| Compound | Space group | Method | Cell volume per atom [Å³ per atom] |
|---|---|---|---|
| ZnAuMg2 | Cmcm, no. 63 | r2SCAN | 18 |
| Bi2Mn2Ca | P-3m1, no. 164 | r2SCAN+rVV10 | 28 |